Simulation summary

dried amorphous SiO2, with strained, exposed Si and 1.4 free OH per nm², surface O atom (bonded to 2 Si, and to Hf of the adsorbate; 0.7 Å below the adsorbate-free surface's top heavy atom) beside intact adsorbed Hf(MeCp)2Me(OMe), coverage 0.69 per nm² by r2SCAN ΔSCF on r2SCAN+rVV10 geometries (remark: its lab check passed, but had no case like this; one small patch, and a learned potential made the glass; the surface is metastable, as it has a lower form) → O 1s XPS binding energy referred to the vacuum level of the surface before adsorption and calibrated to a single measured peak 536.89 eV, O 1s relative binding energy (substrate line set to zero) -1.28 eV, initial-state contribution to the substrate-referenced oxygen 1s binding-energy shift -0.44 eV, final-state contribution to the O 1s core-level shift relative to the substrate peak -0.84 eV
amorphous HfO$_{2}$ bearing 6.7 fluorine atoms per square nanometer, O atom (in ClMoO2; bonded to Mo, and to Hf of the surface; one of 2 alike) of reacted MoO2Cl2 (split into ClMoO2 (on Hf and O) and Cl (on Hf)), coverage 0.84 × 10¹⁴ cm⁻² by PBEsol ΔSCF on r2SCAN+rVV10 geometries (remark: its lab check passed, but had no case like this; one small patch, and a learned potential made the glass; the surface is metastable, as it has a lower form; other products may be lower) → O 1s XPS binding energy referred to the vacuum level of the surface before adsorption and calibrated to a single measured peak 537.18 eV, O 1s relative binding energy (substrate line set to zero) 1.40 eV